Formula	Case	Method	Remark	Shortest H(adsorbate)-Ta(surface) bond length [Å]
B2H6 adsorbed on bare cubic TaN(100), distorted	coverage 0.65 per nm², intact	rev-vdW-DF2	the thin slab distorts; the surface is metastable, as it has a lower form; at best metastable, as a reacted form is lower in r2SCAN+rVV10	2.08